Computed values

Al (space group Fm-3m), randomly distributed substitutional Mg on Al sites, 5.8 for every 100 atomic sites of the perfect crystal; DFT-PBEsol; smallest nearest-neighbour separation between magnesium atoms: 2.89 angstrom; smallest separation between any magnesium atom and its nearest aluminum neighbour: 2.84 angstrom; smallest nearest-neighbour separation between aluminum atoms: 2.79 angstrom